DFT results

Crystal & Symmetry & Case & Theory & Remark & Result \\
\hline
WC-type MoN & P-6m2 & - & WC & - & density of states within about 0.4 eV of the Fermi level 0.560 states/eV per atom \\
RuRh5Al6 & Immm & Ga substituting for Al (next to 6 Rh and 2 Ru), 1 in 12 & DFT-PBEsol & - & density of states within about 0.4 eV of the Fermi level 0.180 states/eV per atom \\
CaYPt$_4$Sn$_2$ & P$\bar{6}$m2 & Pt-site Ag (next to 3 Ca, 4 Pt, 3 Sn and 1 Y), 1 in 16 & rev-vdW-DF2 & - & density of states within about 0.4 eV of the Fermi level 0.475 states/eV per atom \\
K$_4$HfTi$_3$S$_8$ & R$\bar{3}$m & - & MS0 & - & density of states within about 0.4 eV of the Fermi level 0.587 states/eV per atom \\
Y$_6$Ru$_5$Ag & Immm & - & DFT-HSE06 & - & density of states within about 0.4 eV of the Fermi level 0.428 states/eV per atom \\
MgCu$_9$In$_2$ & C2/m & neutral In on the Cu site (site 3 of 3), 36-atom cell & DFT-PBEsol & doubtful: it relaxed to a cell whose proportions differ from the given one's by over 8% & density of states within about 0.4 eV of the Fermi level 0.365 states/eV per atom \\
VTaO$_4$ & I$\bar{4}$m2 & neutral O vacancy defect (next to 1 Ta and 2 V), 30-atom cell & r²SCAN+D3(BJ) & - & density of states within about 0.4 eV of the Fermi level 0.209 states/eV per atom; spin polarisation near the Fermi level 72.78 %; net spin moment of the cell 11.52 μB; largest spin moment on one atom 1.863 μB \\
Au$_5$Ag$_6$In$_3$ & P3m1 & In-site Sn (site 3 of 3), 16.7% Sn & DFT-PBEsol & - & density of states within about 0.4 eV of the Fermi level 0.294 states/eV per atom \\